formula; symmetry; case; method; result
Mg₂CdHgZn₂Te₆; P2; -2.4% biaxial strain in the (001) plane; HSE06; "calculated minimum direct energy gap 1.251 eV; elastic strain energy 9.259 meV per atom; mean in-plane normal stress in the tension-positive convention -2.183 GPa"
ZnPd₃Cu₄; Im-3m; -; PBEsol; "density of electronic states g(E) within roughly 0.4 eV on either side of the Fermi level 0.358 states/eV per atom; highest zone-center phonon frequency of the computed cell 256.7 1/cm"